| crystal | space group | case | functional | remark | result |
|---|---|---|---|---|---|
| gaseous AuF2 | - | name: gold difluoride | CCSD(T)//ωB97X-D3(BJ) | not checked against measurements | adiabatic ionization energy 12.07 eV; EA_v 4.37 eV; vertical detachment energy (VDE) of the anion 4.66 eV |
| wurtzite AlN alloyed with Lu at 8.33% of the cation sites | - | (0001) film, εxx = εyy = -3%, single SQS cell (Al44Lu4N48) | LDA | the same calculation in r2SCAN+rVV10 missed its lab check | kt² 3.9 % |
| elementary step CH3C(C)CCH2* + * → CH3CC* + CH2C* on Ru(0001) | - | - | harmonic transition-state theory on rev-vdW-DF2 | this method missed its lab check on barriers | lg(k_fwd/s⁻¹) at 200 °C 4.2; lg(k_fwd/s⁻¹) at 300 °C 5.8; lg(k_fwd/s⁻¹) at 400 °C 7.0; common logarithm of the rate constant of the back reaction in s⁻¹ per site, at 300 °C and unit coverages 3.1 |
| atomic F adsorbed on a free monolayer of MoS2, with one top S in 16 missing | - | coverage 0.72 per nm² | HSE06-D3//r2SCAN+rVV10 | not checked against measurements | adsorption energy, defined as E(adsorbate/surface) − E(surface) − E(free adsorbate) -4.29 eV; binding energy relative to ½ F2 (negative = more stable than ½ F2) -3.52 eV |
| Mo at the coincidence interface of Ru(0001) with Al-terminated α-Al2O3(0001) | - | substituting for Ru 1.0 Å from the interface plane, one solute atom per 0.76 nm², matched at 3:1 surface cells, rotated by 30°, Al2O3 strained by -1.6% and -1.6% | r²SCAN | not checked against measurements; an idealized interface, with no sites tried inside the Al2O3; the cell's two interfaces act on each other across the thin layer | E_seg relative to a substitutional site in bulk Ru (negative if bound) -0.09 eV |
| Rh(CH3C(O)CC(CH3)O)* → Rh* + CH3C(O)CC(CH3)O* on RhAl(110) (mixed Al/Rh termination) | - | - | rev-vdW-DF2 | - | breaking Rh-C bond distance at the TS 2.74 Å; magnitude of the imaginary vibrational wavenumber at the saddle point, slab kept rigid 27 1/cm; Q_ads^TS (Bader, net) -2.20 e; ZPE correction to the forward barrier 0.03 eV |
| LaCp3 adsorbed on hydroxylated α-Al2O3(0001), with 15.3 bridging OH per nm² | - | coverage 0.73 per nm², intact | r2SCAN+rVV10 | not checked against measurements | adsorption energy, defined as E(adsorbate/surface) − E(surface) − E(free adsorbate) -1.22 eV |
| reaction In(OAc)3(g) + e⁻ → In(OAc)2(g) + OAc⁻(g) | - | - | ωB97M-V//ωB97X-D3(BJ) | not checked against measurements | minimum energy thermochemically required for the reaction at 0 K 1.00 eV |
| HI* + * → H* + I* on Al/Sc-terminated Al3Sc(111), with * a surface site | - | - | r2SCAN+rVV10//rev-vdW-DF2 | the same calculation in rev-vdW-DF2 missed its lab check; the saddle is mainly another motion than the bond's breaking | ETS − EIS, with the adsorbed reactant as initial state 0.09 eV; ETS − E(gas-phase reactant) -0.43 eV |
| amorphous SiO2 surface at a coverage of 4.1 OH per nm² | - | O atom (in O2S; bonded to S) of reacted SO2 (inserted into a surface Si-O bond), surface coverage 0.69 nm⁻² | HSE06 ΔSCF on r2SCAN+rVV10 geometries | not checked against measurements; one small patch, and a learned potential made the glass; the surface is metastable, as it has a lower form; other products may be lower | chemical shift ΔEb of the oxygen 1s binding energy relative to oxygen bonded to sulfur in SO2 vapour -1.66 eV |
| regular Hf–O bond near the interface between amorphous In2O3 and amorphous HfO2 on top of it | - | 2.0 Å into the amorphous HfO2 from interface 1, total charge 0, reaction: among the atoms of Hf-O + HF, a step that breaks In-O, In-O, In-O, In-O, In-O, Hf-O, Hf-O, Hf-F, Hf-O, Hf-O and Hf-F and forms In-O, In-O, In-O, In-O, Hf-O, Hf-O, Hf-F, Hf-F, Hf-O and Hf-O | r2SCAN+rVV10 | one path at one site in one model; may include a change elsewhere in the stack; not checked against measurements | reaction energy, ΔE 0.54 eV |
| fcc-Rh(111)/rs-TiN(111)/fcc-Rh(111) with an N-terminated, 15-atomic-layer TiN film | - | stacking sequence from the bottom, 9:7:9 surface-cell match, coherency strain at most 1.2%, relative azimuthal rotation of close-packed rows between neighbours 19° then 19°, twin relationship between the leads | PBEsol | the same calculation in r2SCAN missed its lab check; an idealized interface | W_adh (TiN/upper Rh) 2.48 J/m² |
| reaction Al(acac)(CH3)2* → Al(acac)(CH3)* + CH3* on Al-terminated RuAl(100) | - | acac: acetylacetonate | rev-vdW-DF2 | this method puts whole depositions too far uphill | ΔEr (each adsorbed species calculated separately) 0.01 eV |
| 3C-silicon carbide | - | N_i, energetically preferred configuration in each charge state | HSE06 | not checked against measurements | lowest eigenvalue of the elastic dipole tensor in charge state +2, with the Fermi level at the VBM (positive for lattice expansion) 10.1 eV; intermediate principal double-force moment of the defect (elastic dipole, positive = expansive), charge +2, Fermi level at the top of the valence band 12.1 eV; largest principal elastic dipole component, q = +2, Fermi level referenced to and set at the VBM (positive sign for lattice dilation) 21.8 eV |
| rearranged form of amorphous InGaZnO4 with OH, after replacing 3.4 OH per nm² by F | - | removal of one surface atom as InF3(g), 1.16 nm² cell | RPBE//r2SCAN+rVV10 | not checked against measurements; an upper bound; one patch of a glass that a learned potential made | E_rem, lowest value among the sites found, any ligands sourced from the surface 4.02 eV |
| hydroxylated monoclinic HfO2(-111), with 2.3 terminal OH and 2.3 bridging OH per nm² | - | C atom (bonded to 2 H, C and Ga; one of 2 alike) of intact adsorbed GaEt3, coverage 0.76 per nm² | PBEsol ΔSCF on r2SCAN+rVV10 geometries | not checked against measurements | core-level C 1s binding-energy shift (relative to C bonded to 2 H, C and Ga in gaseous GaEt3) -1.23 eV |
| gaseous hydroxytrimethylsilane (SiMe3(OH)) | - | O atom (bonded to H and Si), single molecule in vacuum | PBEsol ΔSCF on r2SCAN+rVV10 geometries | - | O 1s XPS binding energy on the vacuum scale with single-line experimental calibration 538.14 eV; O 1s binding energy shift relative to O bonded to 2 H in gas-phase H2O -1.76 eV |
| a-InGaZnO (In:Ga:Zn = 1:4:1) | - | Ga atom (neighbours O at 1.83, 1.85, 1.87 and 1.94 Å; nearest metal Zn at 2.78 Å; 4.77 Å from the defect) at an O vacancy (charge +1; the missing O was bonded to 1 Ga and 2 Zn; nearest metals Zn at 1.6 Å, Ga at 2.0 Å, Zn at 2.2 Å, Ga at 3.2 Å and In at 3.6 Å) | r²SCAN | not checked against measurements; a learned potential made the glass; this method's Ga and In couplings were 30 to 70% too small in two measured radicals; the isotropic part lacks core polarization; this form is never the stable one in HSE06 | a_iso for ⁶⁹Ga 47.5 MHz; smallest-magnitude principal component of the ⁶⁹Ga HFC tensor 45.1 MHz; intermediate-magnitude principal value of the ⁶⁹Ga hyperfine tensor 45.3 MHz; ⁶⁹Ga hyperfine coupling Azz (largest-magnitude principal value) 52.2 MHz |
| 10-cation-layer unsupported (112) slab of anatase TiO2 (space group I41/amd) | - | without adsorbed species | r2SCAN on r2SCAN+rVV10 geometries | not checked against measurements | surface energy σ (mean of both faces) 1.0 J/m²; absolute vacuum-level difference between the two surfaces 0.01 eV |
| borophosphosilicate glass with three B and two P to 14 Si (modelled as Si28B6P4O75) | - | reaction Si-O + NH3 → Si-NH2 + H-O of one molecule with one Si-O bond, at one 1.64 Å bond picked as typical, with the attacked Si bonded to 4 O, and the leaving O to 2 Si at an angle of 128° to the bond, at the transition state | r2SCAN+rVV10 | the glass is a bond-switching model | q_Bader(attacked Si) 3.22 e; QTAIM charge of the leaving O atom -1.51 e; net Bader charge on the reacting molecule's N -1.58 e; net atomic charge of the transferred H from Bader analysis 0.63 e |
| aqueous cleavage of the Ti-N bond of Ti(OH)3-NHTi(OH)3 (a cluster model of the oxidised surface of a nitride of Ti) by HO2⁻ (keeping its O-O bond) | - | extra explicit waters: 3, etchant: 1 M, path: new group binds to the metal first | ωB97M-V/SMD//B3LYP-D4 | this method missed its lab check; includes the metal's uptake of water; the metal may hold too few waters; forms with a further bridge, which can be much lower, were left out | electronic complexation energy (reactant complex minus separated reactants) -136.3 kJ/mol; ΔE_elec of TS1 (Ti-O formation) vs. separated reactants -114.0 kJ/mol; first-intermediate electronic energy (after the metal binds a new group other than water, before bond cleavage) referenced to the reactants at infinite separation -133.9 kJ/mol; electronic energy change from the isolated reactants to transition state 2 (2 transfers of hydrogen) -106.0 kJ/mol; Eel(INT2) − Eel(separated reactants) with the bond intact and a new non-H2O ligand on the metal -142.1 kJ/mol; electronic energy change from the separated reactants to transition state 3 (Ti-N bond dissociation) -118.1 kJ/mol |
| V_N + O near the Si3N4/Si(001) interface | - | 0.1 angstroms inside the silicon from interface 1 | HISS | one site in one model; the same calculation in HSE06 missed its lab check | +1/0 trap level above the silicon valence band edge 0.72 eV |
| amorphous In-Ga-Zn oxide (In:Ga:Zn = 2:2:1) | - | 13 non-hydroxyl O atoms (those within 4 Å of the defect) at interstitial H (charge +1; as a hydroxyl; nearest metals Ga at 2.3 Å, Ga at 2.3 Å, Zn at 2.4 Å, Zn at 2.5 Å and In at 2.6 Å) | r²SCAN | not checked against measurements; a learned potential made the glass; includes a lasting rearrangement of the glass; without the cell's charged background, about 0.2 eV higher per unit of positive charge | average defect-induced change in the initial-state O 1s binding energy of the same atoms 0.07 eV |
| gaseous BH(NEt2) | - | name: (diethylamido)hydridoboron | B2GP-PLYP-D3(BJ)//ωB97X-D3(BJ) | not checked against measurements | vertical ionization potential 7.31 eV; adiabatic ionization energy 6.00 eV |
| amorphous In-Zn oxide (In:Zn = 1:2) | - | In atom (with a share of the trapped electrons; neighbours O at 2.16, 2.16, 2.16 and 2.25 Å; nearest metal Zn at 2.87 Å; 1.77 Å from the defect) at an O vacancy (charge 0; the missing O was bonded to 2 In and 2 Zn; nearest metals Zn at 1.7 Å, In at 1.8 Å, In at 2.1 Å, Zn at 2.9 Å and Zn at 3.5 Å) | r²SCAN | a learned potential made the glass; it may ionize in a larger cell | defect-induced increase in the s-electron population of the atom's sphere 0.08 |
| gaseous GeF2Br2 | - | name: dibromodifluorogermane | binary-encounter-Bethe (BEB) theory on Hartree-Fock orbitals with an ωB97M-V threshold | not checked against measurements | electron collisional ionisation rate coefficient in a Maxwellian plasma with kT_e = 2 eV 1.4e-16 m³/s; electron collisional ionisation rate coefficient in a Maxwellian plasma with kT_e = 3 eV 1.5e-15 m³/s; electron collisional ionisation rate coefficient in a Maxwellian plasma with kT_e = 5 eV 1.2e-14 m³/s; electron collisional ionisation rate coefficient in a Maxwellian plasma with kT_e = 10 eV 6.9e-14 m³/s |
| the aqueous cleavage of the Si-N bond of Si(NH2)F2-N(SiH3)2 (a cluster model of silicon nitride) by acid hydrolysis with H3O⁺ | - | 3 further explicit waters, etchant at 1 mol/L, associative path | r2SCAN-D4/SMD//B3LYP-D4 | this method missed its lab check; in ωB97M-V/SMD it lies below a neighboring minimum, so is no barrier from that side | TS2 free energy referenced to the free reactants (H-transfer step, T = 25 °C) -12.9 kJ/mol |
| hexagonal lanthanum(III) oxide | - | N_O–V_O complex, energetically preferred configuration in each charge state | r²SCAN | not checked against measurements | relaxation volume ΔV_rel of the +1 charge state, Fermi energy at the valence band edge 4.1 Å^3; charge-state +1 relaxation volume, Fermi level pinned to the conduction band edge 4.4 Å^3; dΔE_f/dε for (001) in-plane biaxial strain (positive in tension), q = +1, εF = 0 at the VBM 48 meV/%; strain derivative of the defect formation energy for uniaxial stress along [100] (tensile strain positive), charge state +1, EF at the VBM, minimum over defect orientations -2 meV/%; maximum strain derivative of the defect formation energy over orientations, uniaxial tension along [100], charge state +1, Fermi level at the VBM 15 meV/% |
| otherwise clean Si(001)-2×1 | - | reaction H* + H* → H2(g) (recombinative desorption) at the two atoms of one dimer (Si-H and Si-H), 2.36 nm² cell | rev-vdW-DF2//r2SCAN+rVV10 | not checked against measurements | net reaction energy to the desorbed, separated products 1.82 eV; energy change of reaction up to the adsorbed products 1.76 eV; energy needed to release the adsorbed product into the gas phase 0.07 eV |
| free pair of neutral sulfur and molybdenum atoms | - | most stable electronic state found | scalar-relativistic r2SCAN | - | energy of the second-lowest electron configuration found relative to the lowest at r = 0.8 Å 0.78 eV; energy of the second-lowest electron configuration found relative to the lowest at r = 0.9 Å 0.45 eV; energy of the second-lowest electron configuration found relative to the lowest at r = 1 Å 0.72 eV; energy of the second-lowest electron configuration found relative to the lowest at r = 1.1 Å 0.53 eV; energy of the second-lowest electron configuration found relative to the lowest at r = 1.2 Å 0.58 eV; energy of the second-lowest electron configuration found relative to the lowest at r = 1.4 Å 0.30 eV |
| vacancy of Se beside a vacancy of Se across the layer in free-standing monolayer GeSe (puckered) | - | - | dielectric-dependent range-separated hybrid r2SCAN | the same atoms are lower as another defect; such values missed their lab check | trap level Et − Ev (0/+) 0.50 eV; trap depth Ec − Et (0/+) 2.15 eV; (+1/0) transition level referenced to vacuum -5.01 eV; trap level Et − Ev (−/0) 1.70 eV; trap depth Ec − Et (−/0) 0.95 eV; (0/-1) transition level referenced to vacuum -3.81 eV |
| Co | Fm-3m | W on Co's site | RPBE | this method missed its lab check | defect relaxation volume 4.0 Å^3; dE_f/dε for biaxial strain in the (111) plane, tension positive -69 meV/%; strain derivative of the defect formation energy under uniaxial tension along [100] -13 meV/% |